Simulation summary

MnIn$_2$Se$_3$S (P1, No. 1) / r2SCAN+rVV10 / largest spin moment within a sphere: 4.19 μB